Calculated properties

| formula | case | method | remark | result |
|---|---|---|---|---|
| wurtzite GaN | complex formed by a phosphorus-for-nitrogen substitution and a beryllium-for-gallium substitution (P_{N}–Be_{Ga}), charge 0, Cs symmetry, local vibrational mode: the 5th highest of 6, in a phonon gap | DFT-r2SCAN | - | inclination to the c axis of the motion of the beryllium atom in the defect 38 degrees |
| hexagonal GeO₂ | complex formed by the hydrogen interstitial and an aluminum-for-germanium substitution (Hᵢ–Al_{Ge}), charge 0, C1 symmetry, local vibrational mode: the 5th highest of 6, in a phonon gap | DFT-r2SCAN | may lie within the host's longitudinal optical band | inclination to the c axis of the motion of the aluminum atom in the defect 57 degrees |